{"compound": "Al2NAs", "space_group": "P3m1", "method": "DFT (r2SCAN)", "remark": "doubtful: it includes the strain energy of another functional's geometry", "formation energy [eV/atom]": -0.5}
{"compound": "GeBi2Sb2Te7", "space_group": "P3m1", "method": "BLYP", "remark": "doubtful: it includes the strain energy of another functional's geometry", "formation energy [eV/atom]": -0.1}
{"compound": "trigonal BiGe₂InTe₅", "space_group": "P3m1", "method": "DFT-LDA", "formation energy [eV/atom]": -0.2}
{"compound": "trigonal Ag₂Cu₇Sn₃", "space_group": "P3m1", "method": "DFT (r2SCAN)", "remark": "doubtful: it includes the strain energy of another functional's geometry", "formation energy [eV/atom]": 0.1}